LDA predicts that an atomically thin sheet of PtNiSe2 (remark: doubtful: it includes the strain energy of another functional's geometry) has an energy of formation of -0.14 eV per atom.
PET-MAD-S 1.6 (machine-learned potential) predicts that an atomically thin sheet of MoTe2 (remark: doubtful: it includes the strain energy of another functional's geometry) has an energy of formation of -0.29 eV per atom.
PBE gives A15 Mo3Ir an energy of formation of -0.11 eV per atom.
SevenNet-l3i5 (machine-learned potential) gives Zn4Se2TeS (Pm, No. 6) (superlattice with a 1 + 1 repeat) an energy of formation of -0.64 eV per atom.
revPBE predicts that Zn3Cd3S2Se2Te2 (Pm, No. 6) (superlattice with a 1 + 1 repeat) (remark: doubtful: it includes the strain energy of another functional's geometry) has an energy of formation of -0.57 eV per atom.
PW91 gives Ni2Cu2AlIn (P3m1, No. 156) (superlattice with a 2 + 2 repeat) an energy of formation of 0.11 eV per atom.
PET-OMat-S (machine-learned potential) gives Ag2YInTe4 (P2221, No. 17) (superlattice with a 2 + 2 repeat) an energy of formation of -0.53 eV per atom.
vdW-DF-C09 gives Heusler LiAg2Sn (Fm-3m) (remark: doubtful: it includes the strain energy of another functional's geometry) an energy of formation of -0.22 eV per atom.